Simulation summary

1. BaIr₈P₄ (P-1, #2), Te substituting for P (Te_P), 1 out of 8: LDA near-Fermi-level density of states (DOS, window half-width ≈ 0.4 eV) 0.461 states/eV per atom
2. Ru₂FeAl (P4/mmm, #123), neutral vacant Fe site (Va_Fe), cell size N_atoms = 32: r2SCAN+rVV10 near-Fermi-level density of states (DOS, window half-width ≈ 0.4 eV) 0.678 states/eV per atom, degree of spin polarisation around E_F 13.80 %, total spin magnetic moment of the cell 21.01 Bohr magnetons, largest local magnetic moment (spin contribution) 3.049 Bohr magnetons
3. NiAs-type ScTe (P63/mmc): PBEsol near-Fermi-level density of states (DOS, window half-width ≈ 0.4 eV) 0.797 states/eV per atom
4. ZrNb2N3 (R32), neutral Nb-on-Zr antisite, 48-atom cell: r2SCAN+D3(BJ)-ATM+SOC near-Fermi-level density of states (DOS, window half-width ≈ 0.4 eV) 0.320 states/eV per atom
5. CsVS₃ (P-1, #2): PBEsol near-Fermi-level density of states (DOS, window half-width ≈ 0.4 eV) 0.349 states/eV per atom, degree of spin polarisation around E_F -10.45 %, largest local magnetic moment (spin contribution) 0.397 Bohr magnetons
6. germanium-I: GFN1-xTB (tight binding) near-Fermi-level density of states (DOS, window half-width ≈ 0.4 eV) 0.060 states/eV per atom, G_H 33.24 GPa, Hill Young's modulus E_H 86.00 GPa, elastic modulus C11 104.4 GPa, elastic modulus C12 51.98 GPa, elastic modulus C44 38.97 GPa; vs measured: shear modulus = 52 GPa (300 K), Young's modulus = 132 GPa, C11 = 129.2 GPa (single crystal, 273 K, high purity), C12 = 47.7 GPa (diamond, single crystal), C44 = 68.16 GPa
7. HfTi₂In (P4/mmm, #123): rev-vdW-DF2 near-Fermi-level density of states (DOS, window half-width ≈ 0.4 eV) 1.208 states/eV per atom
8. B2 TiCo (Pm-3m, #221), Li substituting for Ti (Li_Ti), 1 out of 16: r2SCAN+rVV10 near-Fermi-level density of states (DOS, window half-width ≈ 0.4 eV) 0.532 states/eV per atom, degree of spin polarisation around E_F 64.58 %, total spin magnetic moment of the cell 12.18 Bohr magnetons, largest local magnetic moment (spin contribution) 1.359 Bohr magnetons
9. GeBi₃O₇ (C222₁, #20): PBEsol near-Fermi-level density of states (DOS, window half-width ≈ 0.4 eV) 0.284 states/eV per atom
10. Ca₂Fe₃RuSi₂P₂ (C2, #5): PBEsol near-Fermi-level density of states (DOS, window half-width ≈ 0.4 eV) 0.703 states/eV per atom, mixing enthalpy with respect to I4mm CaFe₂SiP and I4mm CaRu₂SiP 13.74 meV per atom
11. W3VS5Se3 (Pm), neutral W vacancy (site 3 of 3), 24-atom cell: optB86b-vdW near-Fermi-level density of states (DOS, window half-width ≈ 0.4 eV) 0.420 states/eV per atom
12. Sr2CuS2O (Immm): r2SCAN near-Fermi-level density of states (DOS, window half-width ≈ 0.4 eV) 0.157 states/eV per atom
13. CoIrPd₆Zn₈ (I4/mmm, #139): SOGGA near-Fermi-level density of states (DOS, window half-width ≈ 0.4 eV) 0.395 states/eV per atom
14. VNiSi (P3m1, #156): N12 near-Fermi-level density of states (DOS, window half-width ≈ 0.4 eV) 0.802 states/eV per atom, degree of spin polarisation around E_F -1.00 %, largest local magnetic moment (spin contribution) 0.205 Bohr magnetons
15. CuAu₃ (P6₃/mmc, #194): PBEsol near-Fermi-level density of states (DOS, window half-width ≈ 0.4 eV) 0.284 states/eV per atom, ΔE_mix vs. P63/mmc Cu and P63/mmc Au -30.77 meV per atom
16. YRhPtSi₂ (I-4m2, #119), neutral vacant Rh site (Va_Rh), cell size N_atoms = 25: HSE12 near-Fermi-level density of states (DOS, window half-width ≈ 0.4 eV) 0.317 states/eV per atom